Calculated properties

r2SCAN meta-GGA run on SnCd3Se2Te2 in R3m finished: N(E) within ~0.2 eV of EF = 0.134 states/eV per atom
PET-MAD-S 1.6 (machine-learned potential) run on VMoSi in Ima2, orthorhombic (remark: without LO-TO splitting) finished: maximum zone-center phonon frequency (no LO-TO splitting) = 478 cm-1
HSE06 hybrid DFT run on Hf4CF3 in Pm-3m finished: cell volume per atom = 13.5 Å3/atom
r2SCAN meta-GGA run on Sc2SbSe in R-3m, rhombohedral finished: C13 = 55.30 GPa, C33 = 124.2 GPa, C44 = 62.81 GPa, Poisson's ratio (Hill) = 0.243, isotropic aggregate VP = 5.135 km s⁻¹, polycrystalline shear wave velocity = 2.992 km s⁻¹
HSEsol run on Pb2IrBiO6 in R-3 finished: N(E) within ~0.2 eV of EF = 0.351 states/eV per atom
DFT (PBEsol) run on Pt2Si in P-62m, hexagonal finished: minimum optical phonon frequency ω_min at the Γ point (imaginary modes negative) = 46.72 cm-1
PBE0 run on GaSb3Se3Te3 in Pm, monoclinic, in the InSb3Se3Te3 lattice finished: computed electronic band gap = 1.22 eV
HSE06 hybrid DFT run on MgZn3Se2Te2 in Cm, monoclinic finished: minimum optical phonon frequency ω_min at the Γ point (imaginary modes negative) = 48.88 cm-1
PET-MAD-S 1.6 (machine-learned potential) run on YZrAg2 in Amm2 finished: minimum optical phonon frequency ω_min at the Γ point (imaginary modes negative) = 77.10 cm-1
AM05 run on NbPd4 in I4/m, tetragonal, -0.5% (001) biaxial strain finished: computed electronic band gap = 0.00 eV
DFT (PBEsol) run on Ta2NiAl3 in P6_3/mmc, hexagonal, P = 5 GPa finished: electrical resistivity at 300 K = 15.2 μΩ-cm
HSE06 hybrid DFT run on SnGe2Si7 in R3m, rhombohedral finished: electron effective mass m* = 0.28 mₑ